We ran r2SCAN+rVV10 on the (20-21) face of Ir2SnSb [P-6m2] and found that its surface energy is 1.74 J/m². We ran r2SCANh on Mg5ZnN4 [Pmmn] and found that its magnetic moment is 0.00 μB per atom. When PbLa7Y24O48 [R-3] is calculated with HSE, the volume is 15.6 Å³ per atom. We ran HSE on SbP3O9 [Cc] and found that its formation energy is -2.04 eV per atom. We ran r²SCAN on Ho4Tl5 [P63/mcm] and found that its bulk modulus is 60 GPa. We ran r2SCAN+rVV10 on CuHg8As8P7 [Cm] and found that its bulk modulus is 34 GPa. We ran the study of a defect (r2SCAN, against HSE06's band edges) on a substitutional Ag impurity at the Al site (Ag_Al) in Al2CS [I-42d] and found that its defect's formation energy in mid-gap, under the growth that favours it is 4.14 eV. We ran an independent-particle absorption spectrum (r2SCAN, shifted to HSE06's gap) on Mg3SeS2 [Cmc21] (gap: HSE06, wavelength: 589, thickness: 500) and found that its calculated height of the onset of absorption above the band gap is 0.09 eV, its refractive index at 589 nm is 2.07 and its birefringence at 589 nm is 0.021. When Hf12Sn3TaO32 [C2] is calculated with r²SCAN, the volume is 12.2 Å³ per atom. We ran r2SCAN+U on Y16VMo15O48 [P-1] and found that its magnetic moment is 0.01 μB per atom. We ran r2SCAN+rVV10 on BaPb2H2(CO3)2 [R-3m] and found that its bulk modulus is 47 GPa. When the (031) face of dimorphite (tetraarsenic trisulfide) is calculated with r2SCAN+rVV10, the surface energy is 0.17 J/m². We ran r²SCAN on the (010) surface of Sr3In2(AsO4)4 [P21/c] and found that its surface energy is 0.75 J/m². When the (111) face of BeAlB [F-43m] (sites: 1) is calculated with RPA, on RPBE's structures, the adsorption energy of CH3 in the RPA is -0.29 eV. When HeCo12Al38 [Cm] (spin-paired calculation) is calculated with r²SCAN, the volume is 14.0 Å³ per atom. When Zr6ON2 [Pnnm] is calculated with r²SCAN, the shear modulus is 93 GPa and the Young's modulus is 235 GPa.